* SrNb2O6 (space group P-31m): DFT (r2SCAN) (remark: has imaginary modes; without LO-TO splitting) highest phonon wavenumber at q = 0 (without LO–TO splitting) 743 cm⁻¹
* La3GaOS5 (space group Pnma, No. 62): DFT (r2SCAN) (remark: without LO-TO splitting) highest phonon wavenumber at q = 0 (without LO–TO splitting) 445 cm⁻¹
* AgCuSbO$_4$ (space group Imma): DFT (r2SCAN) (remark: without LO-TO splitting) highest phonon wavenumber at q = 0 (without LO–TO splitting) 631 cm⁻¹
* ZrNb$_3$(PO$_4$)$_6$ (space group R3): DFT (r2SCAN) (remark: has imaginary modes; without LO-TO splitting) highest phonon wavenumber at q = 0 (without LO–TO splitting) 1252 cm⁻¹
* CoSbAsO$_6$ (space group P$\bar{3}$1c): r2SCAN+U (remark: without LO-TO splitting) highest phonon wavenumber at q = 0 (without LO–TO splitting) 730 cm⁻¹
* Ca2NI (space group P63/mmc): DFT (r2SCAN) (remark: without LO-TO splitting) highest phonon wavenumber at q = 0 (without LO–TO splitting) 470 cm⁻¹
* N$_2$O$_3$ (space group P2$_1$2$_1$2$_1$): r2SCAN+rVV10 (remark: without LO-TO splitting) highest phonon wavenumber at q = 0 (without LO–TO splitting) 1951 cm⁻¹
* CoTiF$_6$ (space group C2/m): r2SCAN+U (remark: has imaginary modes; without LO-TO splitting) highest phonon wavenumber at q = 0 (without LO–TO splitting) 657 cm⁻¹
* Ba$_3$CaSb$_2$O$_9$ (space group P$\bar{3}$m1): DFT (r2SCAN) (remark: without LO-TO splitting) highest phonon wavenumber at q = 0 (without LO–TO splitting) 772 cm⁻¹
* NaInPaCl6 (space group P-31c): r2SCAN+rVV10 (remark: has imaginary modes; without LO-TO splitting) highest phonon wavenumber at q = 0 (without LO–TO splitting) 295 cm⁻¹
* C$_6$H$_6$Li$_2$O$_6$ (space group C2/m): r2SCAN+rVV10 (remark: without LO-TO splitting) highest phonon wavenumber at q = 0 (without LO–TO splitting) 3515 cm⁻¹
* YZnAsO (space group R$\bar{3}$m): DFT (r2SCAN) (remark: without LO-TO splitting) highest phonon wavenumber at q = 0 (without LO–TO splitting) 463 cm⁻¹
* Pb$_3$O(BO$_3$)F (space group Pbcm): r2SCAN+rVV10 (remark: without LO-TO splitting) highest phonon wavenumber at q = 0 (without LO–TO splitting) 1277 cm⁻¹
* Cs$_2$SiS$_3$ (space group C2/m): r2SCAN+rVV10 (remark: without LO-TO splitting) highest phonon wavenumber at q = 0 (without LO–TO splitting) 587 cm⁻¹
* Ba$_2$TaN$_3$ (space group Cmce): DFT (r2SCAN) (remark: has imaginary modes; without LO-TO splitting) highest phonon wavenumber at q = 0 (without LO–TO splitting) 975 cm⁻¹
* Ba8In8O19 (space group Cm): DFT (r2SCAN) (remark: without LO-TO splitting) highest phonon wavenumber at q = 0 (without LO–TO splitting) 645 cm⁻¹
* CaMgSi (space group Pnma): DFT (r2SCAN) (remark: without LO-TO splitting) highest phonon wavenumber at q = 0 (without LO–TO splitting) 300 cm⁻¹
* MgZn$_2$Se$_3$ (space group Cc): DFT (r2SCAN) (remark: without LO-TO splitting) highest phonon wavenumber at q = 0 (without LO–TO splitting) 299 cm⁻¹
* Ga$_4$SnSb$_2$Se (space group I$\bar{4}$2m): r2SCAN+rVV10 (remark: without LO-TO splitting) highest phonon wavenumber at q = 0 (without LO–TO splitting) 237 cm⁻¹
* ZnAl$_2$GeN$_4$ (space group I$\bar{4}$2m): DFT (r2SCAN) (remark: without LO-TO splitting) highest phonon wavenumber at q = 0 (without LO–TO splitting) 747 cm⁻¹
* BaI$_2$·2H$_2$O (space group C2/c): DFT (r2SCAN) (remark: without LO-TO splitting) highest phonon wavenumber at q = 0 (without LO–TO splitting) 3560 cm⁻¹
* KLaSiSe$_4$ (space group P2$_1$): r2SCAN+rVV10 (remark: without LO-TO splitting) highest phonon wavenumber at q = 0 (without LO–TO splitting) 454 cm⁻¹
* Co$_2$(AsO$_4$)Cl (space group P2$_1$/m): r2SCAN+U (remark: without LO-TO splitting) highest phonon wavenumber at q = 0 (without LO–TO splitting) 933 cm⁻¹
* Eu$_2$IrGa$_3$ (space group P6$_3$/mmc): DFT (r2SCAN) (remark: without LO-TO splitting) highest phonon wavenumber at q = 0 (without LO–TO splitting) 217 cm⁻¹